DFT results

| crystal | case | functional | remark | ¹⁷O C_Q [MHz] | quadrupolar asymmetry |
|---|---|---|---|---|---|
| amorphous In-Ga-Zn oxide (In:Ga:Zn = 1:4:1) | O atom (bonded to 2 In and 1 Ga at 1.87 to 2.16 Å), defect-free, quenched sample 6 | r2SCAN | such values missed their lab check; a learned potential made the glass | 5.51 | 0.12 |